DFT results

InAl7N8 (Cm), C on N's site, an ordered alloy, on the 2a site with 4 Al neighbours at a mean 1.92 Å by DD-RSH-CAM (remark: this charge state isn't settled) => C–N nearest-neighbour bond length for charge +5 1.16 Å, C off-site displacement, q = +5 0.23 Å, C–N nearest-neighbour bond length for charge +4 1.24 Å, C off-site displacement, q = +4 0.14 Å, C–Al nearest-neighbour bond length for charge +1 2.00 Å, C off-site displacement, q = +1 0.12 Å